Cs2AuInP2 (Ibam), temperature: 300 by Boltzmann equation in PET-MAD, on a structure that the potential relaxed and DFT didn't => relative coherence contribution to the lattice thermal conductivity at 300 K (BTE, machine-learned potential) 10 %, fraction of the scattering of heat-carrying phonons arising from four-phonon (4ph) processes at 300 K in a Boltzmann transport calculation with a machine learning interatomic potential (MLIP) 14 %, phonon mean-free-path at a normalised accumulated thermal conductivity of 0.5 at 300 K (Peierls–Boltzmann equation, ML interatomic potential) 14.9 nm
Ba2Mg2WSb2O12 (No. 149), temperature: 300 by Boltzmann equation in PET-MAD, on a structure that the potential relaxed and DFT didn't => relative coherence contribution to the lattice thermal conductivity at 300 K (BTE, machine-learned potential) 11 %, fraction of the scattering of heat-carrying phonons arising from four-phonon (4ph) processes at 300 K in a Boltzmann transport calculation with a machine learning interatomic potential (MLIP) 5 %, phonon mean-free-path at a normalised accumulated thermal conductivity of 0.5 at 300 K (Peierls–Boltzmann equation, ML interatomic potential) 9.1 nm
Na2AgTaO4 (No. 13), temperature: 300 by Boltzmann equation in PET-MAD, on a structure that the potential relaxed and DFT didn't => relative coherence contribution to the lattice thermal conductivity at 300 K (BTE, machine-learned potential) 17 %, fraction of the scattering of heat-carrying phonons arising from four-phonon (4ph) processes at 300 K in a Boltzmann transport calculation with a machine learning interatomic potential (MLIP) 10 %, phonon mean-free-path at a normalised accumulated thermal conductivity of 0.5 at 300 K (Peierls–Boltzmann equation, ML interatomic potential) 7.2 nm
NaBaCl3 (No. 62), temperature: 300 by Boltzmann equation in PET-MAD, on a structure that the potential relaxed and DFT didn't => relative coherence contribution to the lattice thermal conductivity at 300 K (BTE, machine-learned potential) 32 %, fraction of the scattering of heat-carrying phonons arising from four-phonon (4ph) processes at 300 K in a Boltzmann transport calculation with a machine learning interatomic potential (MLIP) 13 %, phonon mean-free-path at a normalised accumulated thermal conductivity of 0.5 at 300 K (Peierls–Boltzmann equation, ML interatomic potential) 6.1 nm
AlTaO4 (No. 14), temperature: 300 by Boltzmann equation in PET-MAD, on a structure that the potential relaxed and DFT didn't => relative coherence contribution to the lattice thermal conductivity at 300 K (BTE, machine-learned potential) 6 %, fraction of the scattering of heat-carrying phonons arising from four-phonon (4ph) processes at 300 K in a Boltzmann transport calculation with a machine learning interatomic potential (MLIP) 6 %, phonon mean-free-path at a normalised accumulated thermal conductivity of 0.5 at 300 K (Peierls–Boltzmann equation, ML interatomic potential) 16.6 nm
orthorhombic antiperovskite Ba3SiO, temperature: 300 by Boltzmann equation in PET-MAD, on a structure that the potential relaxed and DFT didn't => relative coherence contribution to the lattice thermal conductivity at 300 K (BTE, machine-learned potential) 19 %, fraction of the scattering of heat-carrying phonons arising from four-phonon (4ph) processes at 300 K in a Boltzmann transport calculation with a machine learning interatomic potential (MLIP) 12 %, phonon mean-free-path at a normalised accumulated thermal conductivity of 0.5 at 300 K (Peierls–Boltzmann equation, ML interatomic potential) 6.3 nm
Sr3NiC6 (P63/m), temperature: 300 by Boltzmann equation in PET-OMat, on a structure that the potential relaxed and DFT didn't => relative coherence contribution to the lattice thermal conductivity at 300 K (BTE, machine-learned potential) 10 %, fraction of the scattering of heat-carrying phonons arising from four-phonon (4ph) processes at 300 K in a Boltzmann transport calculation with a machine learning interatomic potential (MLIP) 26 %, phonon mean-free-path at a normalised accumulated thermal conductivity of 0.5 at 300 K (Peierls–Boltzmann equation, ML interatomic potential) 29.8 nm
RbY2CuO4 (No. 166), temperature: 300 by Boltzmann equation in PET-MAD, on a structure that the potential relaxed and DFT didn't => relative coherence contribution to the lattice thermal conductivity at 300 K (BTE, machine-learned potential) 5 %, fraction of the scattering of heat-carrying phonons arising from four-phonon (4ph) processes at 300 K in a Boltzmann transport calculation with a machine learning interatomic potential (MLIP) 10 %, phonon mean-free-path at a normalised accumulated thermal conductivity of 0.5 at 300 K (Peierls–Boltzmann equation, ML interatomic potential) 10.3 nm
Li2Th3As2O4 (No. 129), temperature: 300 by Boltzmann equation in PET-MAD, on a structure that the potential relaxed and DFT didn't => relative coherence contribution to the lattice thermal conductivity at 300 K (BTE, machine-learned potential) 6 %, fraction of the scattering of heat-carrying phonons arising from four-phonon (4ph) processes at 300 K in a Boltzmann transport calculation with a machine learning interatomic potential (MLIP) 6 %, phonon mean-free-path at a normalised accumulated thermal conductivity of 0.5 at 300 K (Peierls–Boltzmann equation, ML interatomic potential) 15.5 nm
SrZn2As2 (P-3m1), temperature: 300, grain: 50 by Boltzmann equation in PET-MAD, on a structure that the potential relaxed and DFT didn't => relative coherence contribution to the lattice thermal conductivity at 300 K (BTE, machine-learned potential) 3 %, fraction of the scattering of heat-carrying phonons arising from four-phonon (4ph) processes at 300 K in a Boltzmann transport calculation with a machine learning interatomic potential (MLIP) 7 %, phonon mean-free-path at a normalised accumulated thermal conductivity of 0.5 at 300 K (Peierls–Boltzmann equation, ML interatomic potential) 44.5 nm, a-axis lattice thermal conductivity at 300 K (BTE, machine-learned potential) 5.23 W/(m·K), bb component of the lattice thermal conductivity tensor at 300 K (BTE with MLIP force constants) 5.23 W/(m·K), κL along c at 300 K (MLIP-BTE) 3.68 W/(m·K)
Cs2BaCdSb2 (Pmc21), temperature: 300 by Boltzmann equation in PET-OMAD, on a structure that the potential relaxed and DFT didn't => relative coherence contribution to the lattice thermal conductivity at 300 K (BTE, machine-learned potential) 26 %, fraction of the scattering of heat-carrying phonons arising from four-phonon (4ph) processes at 300 K in a Boltzmann transport calculation with a machine learning interatomic potential (MLIP) 11 %, phonon mean-free-path at a normalised accumulated thermal conductivity of 0.5 at 300 K (Peierls–Boltzmann equation, ML interatomic potential) 9.5 nm
AgTaO3 (No. 167), temperature: 300 by Boltzmann equation in PET-OMAD, on a structure that the potential relaxed and DFT didn't => relative coherence contribution to the lattice thermal conductivity at 300 K (BTE, machine-learned potential) 15 %, fraction of the scattering of heat-carrying phonons arising from four-phonon (4ph) processes at 300 K in a Boltzmann transport calculation with a machine learning interatomic potential (MLIP) 18 %, phonon mean-free-path at a normalised accumulated thermal conductivity of 0.5 at 300 K (Peierls–Boltzmann equation, ML interatomic potential) 5.2 nm
YbCd2P2 (P-3m1), temperature: 300 by Boltzmann equation in PET-OMat, on a structure that the potential relaxed and DFT didn't => relative coherence contribution to the lattice thermal conductivity at 300 K (BTE, machine-learned potential) 5 %, fraction of the scattering of heat-carrying phonons arising from four-phonon (4ph) processes at 300 K in a Boltzmann transport calculation with a machine learning interatomic potential (MLIP) 22 %, phonon mean-free-path at a normalised accumulated thermal conductivity of 0.5 at 300 K (Peierls–Boltzmann equation, ML interatomic potential) 10.8 nm
Ba4AgPbP (I212121), temperature: 300 by Boltzmann equation in PET-MAD, on a structure that the potential relaxed and DFT didn't => relative coherence contribution to the lattice thermal conductivity at 300 K (BTE, machine-learned potential) 43 %, fraction of the scattering of heat-carrying phonons arising from four-phonon (4ph) processes at 300 K in a Boltzmann transport calculation with a machine learning interatomic potential (MLIP) 17 %, phonon mean-free-path at a normalised accumulated thermal conductivity of 0.5 at 300 K (Peierls–Boltzmann equation, ML interatomic potential) 2.8 nm
RbSr2LaF8 (I4/mmm), temperature: 300 by Boltzmann equation in PET-MAD, on a structure that the potential relaxed and DFT didn't => relative coherence contribution to the lattice thermal conductivity at 300 K (BTE, machine-learned potential) 10 %, fraction of the scattering of heat-carrying phonons arising from four-phonon (4ph) processes at 300 K in a Boltzmann transport calculation with a machine learning interatomic potential (MLIP) 7 %, phonon mean-free-path at a normalised accumulated thermal conductivity of 0.5 at 300 K (Peierls–Boltzmann equation, ML interatomic potential) 27.0 nm
CuGaO2 (No. 166), temperature: 300 by Boltzmann equation in PET-MAD, on a structure that the potential relaxed and DFT didn't => relative coherence contribution to the lattice thermal conductivity at 300 K (BTE, machine-learned potential) 1 %, fraction of the scattering of heat-carrying phonons arising from four-phonon (4ph) processes at 300 K in a Boltzmann transport calculation with a machine learning interatomic potential (MLIP) 18 %, phonon mean-free-path at a normalised accumulated thermal conductivity of 0.5 at 300 K (Peierls–Boltzmann equation, ML interatomic potential) 107.2 nm
Rb2UO4 (I4/mmm), temperature: 300 by Boltzmann equation in PET-OMat, on a structure that the potential relaxed and DFT didn't => relative coherence contribution to the lattice thermal conductivity at 300 K (BTE, machine-learned potential) 7 %, fraction of the scattering of heat-carrying phonons arising from four-phonon (4ph) processes at 300 K in a Boltzmann transport calculation with a machine learning interatomic potential (MLIP) 18 %, phonon mean-free-path at a normalised accumulated thermal conductivity of 0.5 at 300 K (Peierls–Boltzmann equation, ML interatomic potential) 6.1 nm
NaBi2InO6 (No. 4), temperature: 300 by Boltzmann equation in PET-MAD, on a structure that the potential relaxed and DFT didn't => relative coherence contribution to the lattice thermal conductivity at 300 K (BTE, machine-learned potential) 44 %, fraction of the scattering of heat-carrying phonons arising from four-phonon (4ph) processes at 300 K in a Boltzmann transport calculation with a machine learning interatomic potential (MLIP) 16 %, phonon mean-free-path at a normalised accumulated thermal conductivity of 0.5 at 300 K (Peierls–Boltzmann equation, ML interatomic potential) 8.6 nm
Li2CaPd2O4 (No. 12), temperature: 300 by Boltzmann equation in PET-MAD, on a structure that the potential relaxed and DFT didn't => relative coherence contribution to the lattice thermal conductivity at 300 K (BTE, machine-learned potential) 2 %, fraction of the scattering of heat-carrying phonons arising from four-phonon (4ph) processes at 300 K in a Boltzmann transport calculation with a machine learning interatomic potential (MLIP) 6 %, phonon mean-free-path at a normalised accumulated thermal conductivity of 0.5 at 300 K (Peierls–Boltzmann equation, ML interatomic potential) 25.2 nm
CaSc2S4 (No. 11), temperature: 300 by Boltzmann equation in PET-MAD, on a structure that the potential relaxed and DFT didn't => relative coherence contribution to the lattice thermal conductivity at 300 K (BTE, machine-learned potential) 6 %, fraction of the scattering of heat-carrying phonons arising from four-phonon (4ph) processes at 300 K in a Boltzmann transport calculation with a machine learning interatomic potential (MLIP) 6 %, phonon mean-free-path at a normalised accumulated thermal conductivity of 0.5 at 300 K (Peierls–Boltzmann equation, ML interatomic potential) 15.9 nm
LaScS3 (No. 62), temperature: 300 by Boltzmann equation in PET-MAD, on a structure that the potential relaxed and DFT didn't => relative coherence contribution to the lattice thermal conductivity at 300 K (BTE, machine-learned potential) 10 %, fraction of the scattering of heat-carrying phonons arising from four-phonon (4ph) processes at 300 K in a Boltzmann transport calculation with a machine learning interatomic potential (MLIP) 6 %, phonon mean-free-path at a normalised accumulated thermal conductivity of 0.5 at 300 K (Peierls–Boltzmann equation, ML interatomic potential) 38.1 nm
Rh2S3 (No. 167), temperature: 300 by Boltzmann equation in PET-MAD, on a structure that the potential relaxed and DFT didn't => relative coherence contribution to the lattice thermal conductivity at 300 K (BTE, machine-learned potential) 1 %, fraction of the scattering of heat-carrying phonons arising from four-phonon (4ph) processes at 300 K in a Boltzmann transport calculation with a machine learning interatomic potential (MLIP) 3 %, phonon mean-free-path at a normalised accumulated thermal conductivity of 0.5 at 300 K (Peierls–Boltzmann equation, ML interatomic potential) 88.6 nm
Na2TlScO4 (No. 13), temperature: 300 by Boltzmann equation in PET-MAD, on a structure that the potential relaxed and DFT didn't => relative coherence contribution to the lattice thermal conductivity at 300 K (BTE, machine-learned potential) 18 %, fraction of the scattering of heat-carrying phonons arising from four-phonon (4ph) processes at 300 K in a Boltzmann transport calculation with a machine learning interatomic potential (MLIP) 10 %, phonon mean-free-path at a normalised accumulated thermal conductivity of 0.5 at 300 K (Peierls–Boltzmann equation, ML interatomic potential) 15.9 nm
BaIn2P2 (No. 194), temperature: 300 by Boltzmann equation in PET-MAD, on a structure that the potential relaxed and DFT didn't => relative coherence contribution to the lattice thermal conductivity at 300 K (BTE, machine-learned potential) 1 %, fraction of the scattering of heat-carrying phonons arising from four-phonon (4ph) processes at 300 K in a Boltzmann transport calculation with a machine learning interatomic potential (MLIP) 9 %, phonon mean-free-path at a normalised accumulated thermal conductivity of 0.5 at 300 K (Peierls–Boltzmann equation, ML interatomic potential) 57.1 nm
PtHfSe4 (No. 164), temperature: 300 by Boltzmann equation in PET-MAD, on a structure that the potential relaxed and DFT didn't => relative coherence contribution to the lattice thermal conductivity at 300 K (BTE, machine-learned potential) 0.0 %, fraction of the scattering of heat-carrying phonons arising from four-phonon (4ph) processes at 300 K in a Boltzmann transport calculation with a machine learning interatomic potential (MLIP) 5 %, phonon mean-free-path at a normalised accumulated thermal conductivity of 0.5 at 300 K (Peierls–Boltzmann equation, ML interatomic potential) 80.3 nm
reidite (ZrSiO4) (I41/a), temperature: 300, grain: 20 by Boltzmann equation in PET-MAD, on a structure that the potential relaxed and DFT didn't => relative coherence contribution to the lattice thermal conductivity at 300 K (BTE, machine-learned potential) 2 %, fraction of the scattering of heat-carrying phonons arising from four-phonon (4ph) processes at 300 K in a Boltzmann transport calculation with a machine learning interatomic potential (MLIP) 2 %, phonon mean-free-path at a normalised accumulated thermal conductivity of 0.5 at 300 K (Peierls–Boltzmann equation, ML interatomic potential) 44.4 nm, average lattice thermal conductivity at 300 K for a grain size of 20 nm (BTE, machine-learning potential) 6.01 W/(m·K)
Cs3CuTiS4 (P2/c), temperature: 300 by Boltzmann equation in PET-OMAD, on a structure that the potential relaxed and DFT didn't => relative coherence contribution to the lattice thermal conductivity at 300 K (BTE, machine-learned potential) 36 %, fraction of the scattering of heat-carrying phonons arising from four-phonon (4ph) processes at 300 K in a Boltzmann transport calculation with a machine learning interatomic potential (MLIP) 21 %, phonon mean-free-path at a normalised accumulated thermal conductivity of 0.5 at 300 K (Peierls–Boltzmann equation, ML interatomic potential) 1.8 nm
La4OsBr2Cl2 (No. 15), temperature: 300 by Boltzmann equation in PET-MAD, on a structure that the potential relaxed and DFT didn't => relative coherence contribution to the lattice thermal conductivity at 300 K (BTE, machine-learned potential) 27 %, fraction of the scattering of heat-carrying phonons arising from four-phonon (4ph) processes at 300 K in a Boltzmann transport calculation with a machine learning interatomic potential (MLIP) 9 %, phonon mean-free-path at a normalised accumulated thermal conductivity of 0.5 at 300 K (Peierls–Boltzmann equation, ML interatomic potential) 11.0 nm
KLi2PS4 (No. 121), temperature: 300 by Boltzmann equation in PET-MAD, on a structure that the potential relaxed and DFT didn't => relative coherence contribution to the lattice thermal conductivity at 300 K (BTE, machine-learned potential) 8 %, fraction of the scattering of heat-carrying phonons arising from four-phonon (4ph) processes at 300 K in a Boltzmann transport calculation with a machine learning interatomic potential (MLIP) 14 %, phonon mean-free-path at a normalised accumulated thermal conductivity of 0.5 at 300 K (Peierls–Boltzmann equation, ML interatomic potential) 18.4 nm
La2NBrCl2 (No. 46), temperature: 300 by Boltzmann equation in PET-MAD, on a structure that the potential relaxed and DFT didn't => relative coherence contribution to the lattice thermal conductivity at 300 K (BTE, machine-learned potential) 20 %, fraction of the scattering of heat-carrying phonons arising from four-phonon (4ph) processes at 300 K in a Boltzmann transport calculation with a machine learning interatomic potential (MLIP) 10 %
AgCoO2 (P63/mmc), temperature: 300 by Boltzmann equation in PET-MAD, on a structure that the potential relaxed and DFT didn't => relative coherence contribution to the lattice thermal conductivity at 300 K (BTE, machine-learned potential) 2 %, fraction of the scattering of heat-carrying phonons arising from four-phonon (4ph) processes at 300 K in a Boltzmann transport calculation with a machine learning interatomic potential (MLIP) 7 %, phonon mean-free-path at a normalised accumulated thermal conductivity of 0.5 at 300 K (Peierls–Boltzmann equation, ML interatomic potential) 82.0 nm
ZnCoRhO4 (No. 74), temperature: 300 by Boltzmann equation in PET-MAD, on a structure that the potential relaxed and DFT didn't => relative coherence contribution to the lattice thermal conductivity at 300 K (BTE, machine-learned potential) 1 %, fraction of the scattering of heat-carrying phonons arising from four-phonon (4ph) processes at 300 K in a Boltzmann transport calculation with a machine learning interatomic potential (MLIP) 6 %, phonon mean-free-path at a normalised accumulated thermal conductivity of 0.5 at 300 K (Peierls–Boltzmann equation, ML interatomic potential) 163.7 nm